r2SCAN+rVV10//rev-vdW-DF2 predicts that SiFN(CH3)2 adsorbed on Si-terminated Mo3Si(110) (remark: the same calculation in rev-vdW-DF2 missed its lab check) has an E$_{f}$ vs. CH$_{4}$(g), NH$_{3}$(g), SiH$_{4}$(g), HF(g) and H$_{2}$(g) of -0.94 eV.